Sc4As3Se (space group #65), in the Sc4Sb3Se lattice / r²SCAN+SOC / density of states within about 0.2 eV of the Fermi energy: 0.342 states/eV per atom
Ta2SiP3 (space group #115), in the Hf2SiP3 lattice / WC / density of states within about 0.2 eV of the Fermi energy: 0.304 states/eV per atom
Ti2MoS5Se (space group #156) / DFT (LDA) / density of states within about 0.2 eV of the Fermi energy: 0.302 states/eV per atom
B3N2As (space group #156), P = 2 GPa / DFT-HSE06 / density of states within about 0.2 eV of the Fermi energy: 0.057 states/eV per atom
Ti2NbGe6 (space group #21) / r²SCAN+SOC / density of states within about 0.2 eV of the Fermi energy: 0.329 states/eV per atom
CaCu2AgZn2 (space group #164) / r²SCAN+rVV10 / density of states within about 0.2 eV of the Fermi energy: 0.366 states/eV per atom
SrAl2GaSi (space group #107) / DFT-PBEsol / density of states within about 0.2 eV of the Fermi energy: 0.462 states/eV per atom
VRh (space group Pm-3m) / PBEsol+SOC / density of states within about 0.2 eV of the Fermi energy: 1.554 states/eV per atom / largest on-site spin moment: 1.187 Bohr magnetons / largest single-atom μ_orb (magnitude): 0.005 Bohr magnetons
Sc2GeSb (space group #166) / r²SCAN+rVV10 / density of states within about 0.2 eV of the Fermi energy: 0.522 states/eV per atom / average Fermi velocity: 5.338 10⁵ m/s
ScHfS (space group P4/nmm) / DFT-PBEsol / density of states within about 0.2 eV of the Fermi energy: 0.564 states/eV per atom / GH: 48.11 GPa / VRH Young's modulus: 124.4 GPa / elastic stiffness coefficient c11: 163.1 GPa / elastic stiffness coefficient c12: 103.3 GPa / elastic stiffness coefficient c13: 70.75 GPa
Pt2Cu3 (space group C2/m) / DFT (LDA) / density of states within about 0.2 eV of the Fermi energy: 0.545 states/eV per atom
GaAlNSb (space group #31) / DFT-r2SCAN (remark: doubtful: it relaxed to a cell whose proportions differ from the given one's by over 8%) / density of states within about 0.2 eV of the Fermi energy: 0.265 states/eV per atom